| Crystal | Space group | Method | Anharmonicity σ at 300 K by SCPH in a potential corrected to r2SCAN+rVV10 |
|---|---|---|---|
| K$_2$Te$_3$ | Pnma | self-consistent phonons (a learned potential corrected by r2SCAN+rVV10, on DFT's structure as the potential relaxed it when warm) | 0.30 |
| AgTe$_3$I | Pmna | self-consistent phonons (a learned potential corrected by r2SCAN+rVV10, on DFT's structure as the potential relaxed it when warm) | 0.31 |